Calculated properties

the reaction BH3* → BH2* + H* on Rh(211) precovered with 5.6 Cl per nm², 1.07 nm² cell / r2SCAN+rVV10//rev-vdW-DF2 (remark: the same calculation in rev-vdW-DF2 missed its lab check on clean surfaces' barriers; any barrier to entering the layer is left out; the slab's lower magnetic state isn't used) / energy of the transition state relative to the gas-phase reactant -2.12 eV
splitting of surface-bound HCHO into surface-bound HCO and H on the molybdenum (110) surface already carrying 2.3 ethylcyclopentadienyl ligands per square nanometer, 1.75 nm² cell / RPBE//rev-vdW-DF2 (remark: any barrier to entering the layer is left out) / energy of the transition state relative to the gas-phase reactant -0.66 eV
elementary step HCOOH(ad) → HCOO(ad) + H(ad) on acac-modified Ru(0001) (ligand density 2.5 nm⁻²), 1.59 nm² cell, acac: acetylacetonate / rev-vdW-DF2 (remark: this method missed its lab check on clean surfaces' barriers; any barrier to entering the layer is left out) / energy of the transition state relative to the gas-phase reactant -0.33 eV
adsorbed Ir(acac)(CO)$_2$ → adsorbed Ir(CO)$_2$ + adsorbed acac on Ir(111) pre-covered by C$_2$H$_5$ at 5.0 nm⁻², 1.61 nm² cell, acac: acetylacetonate / RPBE//rev-vdW-DF2 (remark: DFT didn't follow the whole path) / energy of the transition state relative to the gas-phase reactant 5.85 eV / energy of the transition state less that on the clean surface, both relative to the gas 5.35 eV
Ni(PF$_3$)$_4$* dissociation to Ni(PF$_3$)$_3$* + PF$_3$* on Ni-precovered NiAl(110) (Al/Ni termination, 21.9 Ni adatoms nm⁻²), 1.64 nm² cell / RPBE//rev-vdW-DF2 (remark: the program warned about an electronic state; only an estimate, as no saddle converged; further bonds break past the saddle) / energy of the transition state relative to the gas-phase reactant 1.73 eV / energy of the transition state less that on the clean surface, both relative to the gas 0.07 eV
SiI$_3$N(C(CH$_3$)(NCH(CH$_3$)$_2$))(CH(CH$_3$)$_2$)* → iPr-amd* + SiI$_3$* on the Co/Si-terminated CoSi$_2$(110) surface, iPr-amd: N,N'-diisopropylacetamidinate / RPBE//rev-vdW-DF2 / energy of the transition state relative to the gas-phase reactant 2.34 eV
MoO$_2$Cl$_2$* → MoOCl$_2$* + O* on H-precovered, Si-terminated Mo$_3$Si(110) (14.8 H/nm²), 1.35 nm² cell / optB88-vdW//rev-vdW-DF2 (remark: the same calculation in rev-vdW-DF2 missed its lab check on clean surfaces' barriers; the layer rearranges into a higher form than its reference, and a lower one may exist; a lower path, on which other bonds change too, may exist) / energy of the transition state relative to the gas-phase reactant -1.30 eV / energy of the transition state less that on the clean surface, both relative to the gas 0.95 eV